* Y3AlO [No. 166]: vdW-DF2 V/N 22.2 Å³/atom
* Ni5Au4 [No. 139]: PBEsol V/N 13.4 Å³/atom
* Rb2K2Zn2SiGe [No. 38]: PBEsol V/N 31.7 Å³/atom
* RbScF2Cl2 [No. 123]: PBEsol V/N 22.8 Å³/atom
* Tl2CdSe2 [No. 55]: PBEsol V/N 28.2 Å³/atom
* Ti6Ni2N [C2/m]: r²SCAN V/N 14.0 Å³/atom
* calcium pyrovanadate [No. 12]: PBEsol V/N 14.5 Å³/atom
* Cs2IrClBr5 [No. 107]: PET-OMat-S (machine-learned potential) V/N 36.2 Å³/atom
* Te4O6ClF3 [No. 1]: r2SCAN+D3(BJ) V/N 15.6 Å³/atom
* Pb3ZnSTe3 [Amm2]: HSE12 V/N 32.2 Å³/atom
* La2YBiTe2 [C2]: HSE06 V/N 33.0 Å³/atom
* TiTaGe [P-62m]: r²SCAN V/N 16.3 Å³/atom